We ran HSE06 ΔSCF on r²SCAN+rVV10 geometries on a C atom (bonded to 3 H and In; one of 3 alike) of intact adsorbed InMe3 on hydroxylated α-quartz SiO₂(0001) (9.7 geminal OH/nm²) (adsorbate coverage of 0.70 per nm²) (remark: its lab check passed, but had no case like this) and found that its C 1s core-level binding energy (CLBE, from the surface's pre-adsorption vacuum level, aligned to one measured peak) is 288.65 eV.
We ran rev-vdW-DF2 on SiHCl₃* on Si-terminated PtSi(011) (setting with b < a < c) and found that its maximum Cl–Si bond distance in the adsorbate is 2.05 Å and its length of the Si–H bond in the adsorbed state is 1.48 Å.
When a Ga atom (neighbours O at 1.80, 1.83 and 1.90 Å; nearest metal In at 2.95 Å; 2.37 Å from the defect) with the most spin in its sphere at an O vacancy (charge +1; the missing O was bonded to 1 In, 1 Ga and 1 Zn; nearest metals Zn at 2.1 Å, In at 2.4 Å, Ga at 2.4 Å, Ga at 2.6 Å and Zn at 3.2 Å) in amorphous In-Ga-Zn-O (In:Ga:Zn = 3:2:1) is calculated with r2SCAN (remark: a learned potential made the glass; this form is never the stable one in HSE06), the integrated s spin density within the atom's PAW sphere is 0.063 electrons, the p-projected spin density integrated over the atomic PAW sphere is 0.089 electrons and the l = 2 spin population in the atom's PAW augmentation sphere is 0.014 electrons.
When the Mo-P pair (Mo on Cu's site and P on Cu's site) in Cu (Fm-3m) (108-site supercell) is calculated with r2SCAN (remark: not checked against measurements; only an order of magnitude, with no vibrational entropy), the log₁₀ Keq for the pairing reaction X + Y ⇌ XY at 100 °C (dilute limit, concentrations normalized per host atom) is 7.0 and the log₁₀ Keq for the pairing reaction X + Y ⇌ XY at 400 °C (dilute limit, concentrations normalized per host atom) is 4.4.
When a Cl interstitial adjacent to a substitutional Sb atom in diamond cubic Si (charge 0, C1 symmetry, atom: the defect's Cl, with 1 Si and 1 Sb as neighbours) is calculated with r2SCAN (remark: may depend on the cell's size and k-points), the angle at the chlorine atom between its bonds to Si and Sb is 146 °.
We ran r2SCAN on a Zn atom (bonded to 4 O; 2.80 Å from the defect) at an O vacancy holding two H (charge 0; as two H on metals; the missing O was bonded to 4 In; nearest metals In at 2.1 Å, In at 2.3 Å, In at 2.3 Å, In at 2.5 Å and Zn at 3.5 Å) in amorphous InGaZnO4 of low density (5.53 g/cm³) (remark: such values missed their lab check; a learned potential made the glass; the structure isn't a minimum in HSE06) and found that its ⁶⁷Zn quadrupolar coupling constant C_Q is 11.8 MHz and its electric field gradient asymmetry parameter is 0.68.
We ran r2SCAN on Sn incorporated on the Al sublattice in ordered Sc₀.₁₂₅Al₀.₈₇₅N (Cm) (ordered-alloy cell, site 2a, N coordination number 4, mean interatomic distance to these N atoms 1.91 Å) and found that its shortest Sn–N separation, defect charge -1 is 2.13 Å and its Δr(Sn) from the lattice site, q = -1 is 0.24 Å.
We ran DD-RSH-CAM on Cu incorporated on the W sublattice in 2H-WSe₂ (P6₃/mmc) and found that its shortest Cu–Se separation, defect charge 0 is 2.43 Å, its Δr(Cu) from the lattice site, q = 0 is 0.32 Å, its shortest Cu–Se separation, defect charge -1 is 2.43 Å, its Δr(Cu) from the lattice site, q = -1 is 0.36 Å, its shortest Cu–Se separation, defect charge -2 is 2.43 Å and its Δr(Cu) from the lattice site, q = -2 is 0.32 Å.